First-principles data

r2SCAN+U+rVV10 run on K3MoCl5 in Cmcm finished: formation energy = -1.77 eV per atom